First-principles data

intermetallic Ni2In3 in P-3m1, r2SCAN structure | LAK + Boltzmann transport with a constant relaxation time (remark: the same calculation in r2SCAN missed its lab check on Hall coefficients for a constant mean free path) | ordinary low-field Hall coefficient R_H for B ∥ a at 295 K (negative for electrons) 3.22 ×10⁻¹⁰ m³/C | ordinary weak-field Hall coefficient at 295 K with the field along the c axis (negative for electron-like carriers) 4.60 ×10⁻¹⁰ m³/C | low-field ordinary Hall constant at 295 K, averaged over field directions (positive if hole-like) 3.68 ×10⁻¹⁰ m³/C
hydrogenated amorphous silicon carbonitride (a-SiCN:H, 39 at.% H, Si36N22C28H54 cell), one triplet O2 molecule | transition-state theory on rev-vdW-DF2 on r2SCAN+rVV10 geometries (remark: not checked against measurements; the glass is a bond-switching model; the search can miss sites where the gas takes an electron or reacts; uncertain by an order of magnitude or more; a real film may be far more permeable) | decadic logarithm of the gas permeability coefficient in mol/(m s Pa), low-concentration limit, 25 °C, median of 5 model cells -20.8 | decadic logarithm of the gas permeability coefficient in mol/(m s Pa), low-concentration limit, 200 °C, median of 5 model cells -18.6 | decadic logarithm of the gas permeability coefficient in mol/(m s Pa), low-concentration limit, 400 °C, median of 5 model cells -17.4
intermetallic Cu2Al3 in P-3m1, 0.2 at.% excess Al | PBEsol + transition-state theory with r2SCAN vibrations (remark: the same calculation in r2SCAN missed its lab check on diffusion in compounds; a lower path may exist) | in-plane (basal) diffusion activation energy Q of Al at 300 °C (net atomic transport, not tracer) 1.20 eV | common logarithm of the basal-plane net-transport diffusivity (not the tracer value) of aluminum in cm²/s at 100 °C -18.0 | common logarithm of the basal-plane net-transport diffusivity (not the tracer value) of aluminum in cm²/s at 300 °C -12.2 | common logarithm of the basal-plane net-transport diffusivity (not the tracer value) of aluminum in cm²/s at 400 °C -10.7
adlayer of cod molecules on the (111) surface of iridium, 1.03 nm² cell, cod: 1,5-cyclooctadiene | rev-vdW-DF2 (remark: not checked against measurements) | coverage-averaged adsorption energy at 1.0/nm², per adsorbate, negative when stable -2.07 eV | coverage-averaged adsorption energy at 1.9/nm², per adsorbate, negative when stable -1.86 eV | coverage-averaged adsorption energy at 2.9/nm², per adsorbate, negative when stable -1.80 eV | coverage-averaged adsorption energy at 3.9/nm², per adsorbate, negative when stable -1.45 eV
CGe3Mo5 in P63/mcm, r2SCAN structure | HSE06 + Boltzmann transport with a constant relaxation time (remark: the same calculation in r2SCAN missed its lab check on Hall coefficients for a constant mean free path; so anisotropic that a polycrystal's value can lie far from the mean) | ordinary low-field Hall coefficient R_H for B ∥ a at 295 K (negative for electrons) -0.374 ×10⁻¹⁰ m³/C | ordinary weak-field Hall coefficient at 295 K with the field along the c axis (negative for electron-like carriers) -3.44 ×10⁻¹⁰ m³/C | low-field ordinary Hall constant at 295 K, averaged over field directions (positive if hole-like) -1.40 ×10⁻¹⁰ m³/C
pristine (010) facet of Pnma NiSi (smallest lattice constant b), Ge atom (in GeH3; bonded to 3 H, and to Si and 2 Ni of the surface) of reacted GeH4 (split into GeH3 (on Ni and Si) and H (on Si)), coverage 0.89 per nm² | r2SCAN+rVV10 (remark: the thin slab distorts; the surface is metastable, as it has a lower form; other products may be lower) | min. Ge-H bond distance 1.53 angstrom | longest Ge–H bond 1.73 angstrom | germanium–silicon bond distance to the surface 2.38 angstrom | smallest r(Ge–Ni) to a substrate atom 2.41 angstrom | max. Ge-Ni bond length (adsorbate-substrate) 2.60 angstrom | height along the surface normal, measured from the adsorbate-free slab's topmost heavy atom 1.8 angstrom
monoclinic Ga2O3, vacancy-C pair (VO–CO), charge +1, spin 1/2, on the O site with 3 Ga at a mean 1.91 Å and the O site with 4 Ga at a mean 2.01 Å, about Cs symmetry, nucleus: Ga with 4 O at 1.79 to 2.04 Å, part of the defect, 4.96 Å from the atom with the most spin | r2SCAN on HSE06 geometries (remark: this charge is never the stable one; the isotropic part lacks core polarization; in a test radical the isotropic part was over 25% off the all-electron value) | Fermi contact term for ⁶⁹Ga 0.12 MHz | ⁶⁹Ga anisotropic hyperfine parameter b (A∥ = a + 2b) 0.14 MHz
the reaction CH3CCH2* → CH3CCH* + H* on Mo(110) | optB88-vdW//rev-vdW-DF2 (remark: the same calculation in rev-vdW-DF2 missed its lab check; no saddle, as the path falls straight to the products; the top lies below the separated reactants or products) | energy barrier of the proposed pathway from the adsorbed reactant -0.02 eV
free pair of neutral phosphorus and bromine atoms, lowest electronic state found, spin-unrestricted | scalar-relativistic r2SCAN | spin-squared expectation value ⟨S²⟩ at 0.5 Å 6.00 | spin-squared expectation value ⟨S²⟩ at 0.6 Å 6.00 | spin-squared expectation value ⟨S²⟩ at 0.7 Å 2.04 | spin-squared expectation value ⟨S²⟩ at 0.8 Å 2.01 | spin-squared expectation value ⟨S²⟩ at 0.9 Å 2.01 | spin-squared expectation value ⟨S²⟩ at 1 Å 2.01
Σ13 (510)[001] symmetric tilt grain boundary in diamond-cubic Si | r²SCAN (remark: not checked against measurements; a lower structure may exist) | W_sep 2.78 J/m^2
cubic O3Sc2, H in an interstitial position (H_{i}), charge -1 | r²SCAN (remark: such values missed their lab check) | ΔE_B(O 1s) relative to the perfect crystal (initial state, mean of 3 atoms 2.3 Å from the defect centre) -0.34 eV | ΔE_B(O 1s) relative to the perfect crystal (initial state, mean of 3 atoms 2.4 Å from the defect centre) -0.24 eV | ΔE_B(O 1s) relative to the perfect crystal (initial state, mean of 3 atoms 3.4 Å from the defect centre) -0.19 eV | ΔE_B(O 1s) relative to the perfect crystal (initial state, mean of 2 atoms 4.3 Å from the defect centre) -0.32 eV
gas-phase reaction SiH3(NiPr2) → SiH2 + HNiPr2 | ωB97M(2)//PBE0-D3(BJ) (remark: not checked against measurements) | ΔrH(298 K) 263.5 kJ mol⁻¹
the first transition state in the aqueous cleavage of the Mo-O bond of MoO2(OH)-OMoO2OH (a cluster model of MoO3) by F⁻, 3 further explicit waters, etchant at 1 mol/L, a path on which the metal first binds the new group; at this point: Mo-F forms and H transfer | ωB97M-V/SMD//B3LYP-D4 | Wiberg bond index of the Mo–O bond to the leaving group 0.76 | central Mo atomic charge (IAO) 1.93 e | IAO atomic charge on the departing O atom -0.84 e | Wiberg index of the developing Mo···F bond 0.12
gas-phase abstraction Ru(C2H5)Cp(CO)2 + NH2 → Ru(C2H4)Cp(CO)2 + NH3 | ωB97M-V//ωB97X-D3(BJ) (remark: this method missed its lab check on activation energies) | enthalpy barrier at 298 K with respect to the free reactants on the doublet potential energy surface 23.8 kJ mol⁻¹
bromellite (BeO), Si incorporated on the Be sublattice (SiBe), charge +2 | GGA-PBEsol (remark: the force constants are rough) | Si–O bond-stretching stiffness for each of the 3 O atoms closest to Si 23.1 eV/Å² | k_stretch(Si–O) for the 4th nearest O 21.3 eV/Å²
reaction Ti(N(CH3)2)2Cl* + Al(CH3)3Cl* → Ti(N(CH3)2)2(CH3)Cl* + Al(CH3)2Cl* on Al-terminated Al3Ti(110) | RPBE//rev-vdW-DF2 (remark: this method puts whole depositions too far uphill; an adsorbate has partly split) | ΔE_rxn (species adsorbed separately) 0.34 eV
W substituting for one Al atom at a depth of 5.3 Å in Al-terminated Al3Ta(110) | rev-vdW-DF2 | W height above the topmost atoms of the clean surface -5.31 angstrom | W offset from the lattice site 0.03 angstrom | distance from the tungsten atom to its nearest aluminum neighbor 2.73 angstrom | distance from the tungsten atom to its nearest tantalum neighbor 2.81 angstrom | Bader charge of the tungsten atom -1.78 e | maximum host-atom displacement Δr_max 0.08 angstrom
orthorhombic HfO2 (space group Pbca, antipolar), clamped to the polar phase's (111) plane at -1% biaxial strain, in its own lowest orientation | r2SCAN+rVV10 (remark: not checked against measurements) | calculated band gap 4.91 eV
wurtzite AlN, vacancy-B pair (VAl–BAl), in its lowest form at each charge | DD-r2SCAN (remark: not checked against measurements) | (2-/3-) thermodynamic transition level above the valence band edge 3.63 eV | pressure derivative of the (-2/-3) level position above the valence-band maximum 9 meV/GPa | rate of change with pressure of E_C − E_T for the (-2/-3) level 35 meV/GPa
LiF(100) facet, reaction Li* + F* → Li vacancy + LiF(g) at a top Li atom (originally bonded to 5 F), 1.18 nm² cell | r2SCAN+rVV10 (remark: not checked against measurements) | E_des of the etch product 4.18 eV
intermetallic RuAl(201) surface in Pm-3m, unreconstructed, vicinal to Al-ended (100), second lowest-energy edge termination in PBEsol at midway chemical potentials, whose least coordinated atom is Al with 8 neighbours, with 0.5 fewer Al atoms per period than the crystal and its terraces would have | GGA-PBEsol (remark: not checked against measurements) | work function Φ 4.35 eV
gas-phase reaction Ga(GeH3)Cl2 → GaCl2 + GeH3 | a collision-limit estimate on ωB97M-V//PBE0-D3(BJ) (remark: not checked against measurements) | log10 k_∞ (s⁻¹), upper bound, 200 °C -12.2 | log10 k_∞ (s⁻¹), upper bound, 300 °C -7.0 | log10 k_∞ (s⁻¹), upper bound, 400 °C -3.3
free pair of neutral technetium and platinum atoms, lowest electronic state found, relative to the separate atoms | scalar-relativistic CCSD(T) (remark: not checked against measurements; lacks spin-orbit coupling, which matters here; less sure, as one determinant describes the pair poorly) | energy relative to the separated atoms at R = 1.1 Å 151.7 eV | energy relative to the separated atoms at R = 2 Å -2.025 eV | energy relative to the separated atoms at R = 2.2 Å -3.304 eV
the gas-phase reaction Ge(NMe2)3(OiPr) → Ge(NMe2)2(OiPr) + NMe2 | CCSD(T)//PBE0-D3(BJ) (remark: not checked against measurements) | ΔH_diss(298 K) of the bond 323.5 kJ mol⁻¹
substrate-free GeO2 film (tetragonal rutile, P42/mnm) with (101) orientation and 6 layers of cations, at +2% biaxial strain, bare | r2SCAN+rVV10 (remark: not checked against measurements) | normal stress along the film's 4.49 Å in-plane cell edge for bulk material under identical strain (compression negative) 7.24 GPa | in-plane stress perpendicular to the 4.49 Å cell edge in the bulk crystal at the same strain (tensile positive) 8.74 GPa | absolute value of the bulk shear stress τ_xy at the film's strain (x along the 4.49 Å lattice vector, z along the film normal) 0.00 GPa | diagonal component of the surface stress tensor along the 4.49 Å cell edge (tension positive) 0.01 N/m | tension-positive surface stress at right angles to the cell's 4.49 Å side -6.86 N/m | abs. shear surface stress (along the 4.49 Å cell axis) 0.00 N/m
methyl-terminated OSG (SiCOH) with Me/Si = 1.0 (Si22C22O33H66 cell), one CO2 molecule, at one cell's lowest site, centred 2.42 Å from the nearest atom of the undisturbed glass, closest contact O to H 2.48 Å, at rest | r2SCAN+rVV10 (remark: the glass is a bond-switching model) | QTAIM charge of the molecule -0.03 e | longest intramolecular bond length 1.171 angstrom | maximum host-atom displacement 0.66 angstrom | glass deformation energy E_def 0.06 eV
MoO2Cl2/Pd(111), clean surface, coverage 0.95 per nm², reacted: split into MoO2Cl (on Pd) and Cl (on Pd), 1 Mo-Cl bond opened | rev-vdW-DF2 (remark: the same calculation in r2SCAN+rVV10 missed its lab check; other products may be lower) | energy of reactive adsorption from the gas phase, negative for exothermic adsorption -1.82 eV
low-density a-InGaZnO4 model with ρ = 5.24 g·cm⁻³, Ga atom (bonded to 4 O; 3.05 Å from the defect) at interstitial H (charge +1; as a hydroxyl; nearest metals In at 2.4 Å, In at 2.6 Å, Ga at 2.9 Å, Ga at 3.0 Å and Zn at 3.2 Å) | HSE06 on r2SCAN geometries (remark: such values missed their lab check; a learned potential made the glass) | nuclear quadrupole coupling constant C_Q of ⁷¹Ga 12.2 MHz
4-layer stack of BN in Ab Bc Ca Ab stacking, sites lettered from the bottom, anions in capitals | DFT-LDA (remark: not checked against measurements) | perpendicular separation of neighbouring atomic planes across the gap between layers 1 and 2 from the bottom 3.228 angstrom | perpendicular separation of neighbouring atomic planes across the gap between layers 2 and 3 from the bottom 3.234 angstrom | perpendicular separation of neighbouring atomic planes across the gap between layers 3 and 4 from the bottom 3.228 angstrom
SiH(NMe2)3 adsorbed on Si0.5Ge0.5(100)-(2×1), with one H on each dimer atom, coverage 0.82 per nm², intact | r2SCAN+rVV10 (remark: not checked against measurements; one random arrangement of the alloy) | energy of adsorption, negative when adsorption is favorable -0.59 eV
bixbyite In2O3, H-Ga pair (H_{i}–Ga_{In}), charge +1, C1 symmetry, local vibrational mode: the 4th highest of 4, mostly of atoms other than the defect's H, in a phonon gap | r²SCAN (remark: its lab check passed, but had no case like this) | wave number within the harmonic approximation 278 cm-1
Hf0.5Zr0.5O2 + 6.25 at.% Te (cation basis), orthorhombic Pbca, antipolar, stress-free, one quasi-random Hf15Zr15Te2O64 cell | r2SCAN+rVV10 (remark: not checked against measurements) | calculated band gap (counting any defect levels) 3.48 eV